{"formula": "CoNi8", "sg": "#164", "xc": "r2SCAN", "net spin moment [μB/atom]": 0.9}
{"formula": "La6UO12", "sg": "#148", "xc": "r2SCAN+rVV10", "formation energy [eV per atom]": -3.8}
{"formula": "LiBiSi2O6", "sg": "#15", "case": "point defect V_Si^{×}", "xc": "r2SCAN", "change in total supercell magnetisation on introducing a vacancy [Bohr magnetons]": 2}
{"formula": "TiNb3O6", "sg": "#148", "xc": "DD-RSH-CAM with spin-orbit coupling", "calculated band gap [eV]": 1.5}